Simulation summary

TiScN (No. 62) by r2SCAN -> net magnetization 0.00 μ_B/atom
FePbBr5 (No. 15) by r2SCAN+U+rVV10 -> net magnetization 0.00 μ_B/atom
Ce2AmO6 (P-3m1) by r2SCAN -> net magnetization 0.56 μ_B/atom
copper(II) tantalate (No. 44) by r2SCAN -> net magnetization 0.00 μ_B/atom
AmLi8O6 (No. 148) by r2SCAN -> net magnetization 0.33 μ_B/atom
NbUSrO6 (No. 163) by r2SCAN+U -> net magnetization 0.11 μ_B/atom
AuPdMn (No. 8) by r2SCAN -> net magnetization 0.00 μ_B/atom
Ta3S4 (C2/m) by r2SCAN -> net magnetization 0.00 μ_B/atom
RhY3O (No. 63) by r2SCAN -> net magnetization 0.06 μ_B/atom
VPbKCl6 (No. 149) by r2SCAN+U+rVV10 -> net magnetization 0.22 μ_B/atom
UAcCs2S4 (No. 10) by r2SCAN+rVV10 -> net magnetization 0.38 μ_B/atom
PuNa2CsCl6 (No. 146) by r2SCAN+rVV10 -> net magnetization 0.50 μ_B/atom